formula  symmetry  case  theory  remark  result
Mn₂FeGa  F4̄3m  -  GGA-PBEsol  doubtful  ΔHf -0.10 eV atom⁻¹
YRuCu  C2/m  -  HSE  -  electronic density of states near the Fermi level (within about 0.4 eV) 0.451 states/eV per atom
Ca₈BiSbTe₄Br₂  C222  -  HSE  -  directionally averaged hole effective mass (harmonic mean) 0.336 mₑ; median optical transition energy 5.134 eV
CoB₂SnO₆  R3̄  Sn-site Sb, substituted fraction x = 1/4  GGA-PBEsol  -  ΔE_sub 1.78 eV
BaPb3  R-3m  (0001) surface, 22.6 Å film  optB88-vdW  -  work function φ 3.29 eV
La₄Pt₃Ni  Pmm2  neutral La vacancy (next to 1 Ni and 6 Pt), 32 atoms per supercell  GGA-PBEsol  -  electronic density of states near the Fermi level (within about 0.4 eV) 0.691 states/eV per atom
PbPo  Fm3̄m  (110) surface, 13.9 Å thin film  GGA-PBEsol  -  ionization energy 4.55 eV
CaRh₃O₄  Pm3̄n  neutral O vacancy, 32 atoms per supercell  r²SCAN  doubtful: the average over energy may be far from the value at the Fermi level itself, and can even change the other way  electronic density of states near the Fermi level (within about 0.4 eV) 0.790 states/eV per atom